Computed values

amorphous SiO2 with 4.1 OH per nm², Si2Cl6 adsorbed on a full inhibitor layer of (dimethylamino)trimethylsilane (bound by SiMe3(NMe2) + H* → SiC3H9* + C2H7N; 2.8 per nm²), 1.45 nm² cell by transition-state theory on HSE06-D3(BJ)//r2SCAN+rVV10 (remark: not checked against measurements; one patch of a glass that a learned potential made; the slab has a lower form; with estimated vibrations) => log10 of the rate constant for non-dissociative desorption in s⁻¹ at 250 °C 12.1